Simulation summary

## (11-20)-oriented YAlO3 surface [R-3c, #167], 8.0 Å film
PBE results
EA: 2.50 eV

## (11-20)-oriented 2H-SiC surface, 7.7 Å film, hydrogen-capped
PBEsol results
EA: 2.26 eV

## (110)-oriented rock-salt KCl surface [Fm-3m, #225], 11.0 Å film
rSCAN results
EA: 1.05 eV
expt.: KCl (Fm-3m): electron affinity = 0.413 eV

## (110)-oriented zinc-blende FeN surface, 5.9 Å film
PBEsol results
remark: doubtful
EA: 5.14 eV

## (001)-oriented InScO3 surface [C2/m, #12], 13.1 Å film
BLYP results
EA: 3.48 eV

## (11-20)-oriented LiNbO3-type LiTaO3 surface, 7.8 Å film
PBE results
EA: 3.87 eV

## (001)-oriented CdSb surface [Pbca, #61], 13.1 Å film
r2SCAN results
EA: 3.95 eV

## (100)-oriented In2AlN3 surface [Cmc21, #36], 15.4 Å film
PBE+D4 results
EA: 4.40 eV

## (010)-oriented CdHgZnTe3 surface [Imm2, #44], 9.0 Å film
HSE06@PBE results
EA: 3.71 eV

## (010)-oriented Cd4S3Se surface [Cm, #8], 6.4 Å film
LDA results
EA: 4.47 eV

## (001)-oriented rock-salt CsCl surface, 13.8 Å film
PBEsol results
EA: 1.09 eV

## (10-10)-oriented wurtzite MgTe surface, 8.0 Å film
LDA results
EA: 3.70 eV

## (010)-oriented SnO2 surface [Pbca, #61], 9.7 Å film
PBE+D3 results
EA: 6.67 eV
expt.: SnO2 (P42/mnm): electron affinity = 4.3 eV

## Ge2TeSe [Pmc21, #26], 2D form, 2 layers
rev-vdW-DF2 results
remark: doubtful: the cells may differ in a second way, such as a distortion that only some of them made, so their differences needn't come from the stated change
EA: 3.90 eV

## MgCd2Zn3O6 [P31m], (10-10) surface, 5.1 Å film
r2SCAN results
EA: 4.04 eV

## rhombohedral BiI3, 2D form, 2 layers
r²SCAN+rVV10 results
EA: 3.89 eV